Computed values

| formula | symmetry | case | method | result |
|---|---|---|---|---|
| Rb₂HfCl₆ (rubidium hexachlorohafnate) | #148 | - | r2SCAN | unit-cell edge length a 7.207 Å; unit-cell parameter c 17.65 Å; theoretical density 3.528 g/cm^3; mean NN distance 2.703 Å; avg. distance from Rb to its 12 NNs 3.604 Å |
| NaGeCl₃ | #161 | - | r2SCAN | unit-cell edge length a 7.184 Å; unit-cell parameter c 20.03 Å; theoretical density 2.248 g/cm^3; mean NN distance 2.450 Å; avg. distance from Ge to its 3 NNs 2.374 Å |
| Ba₄RhAsBrCl | #10 | uniaxial strain ∥ [010]: +2% | r2SCAN | unit-cell edge length a 7.975 Å; b-axis length 4.730 Å; unit-cell parameter c 8.151 Å; theoretical density 4.824 g/cm^3; mean NN distance 3.193 Å; shortest Rh–neighbor distance in the first coordination shell 3.047 Å |
| In₃Al₂AsSb₄ | #160 | - | r2SCAN | unit-cell edge length a 4.467 Å; unit-cell parameter c 54.65 Å; theoretical density 5.067 g/cm^3; mean NN distance 2.682 Å; shortest In–neighbor distance in the first coordination shell 2.704 Å; maximum first-shell bond length around indium 2.833 Å |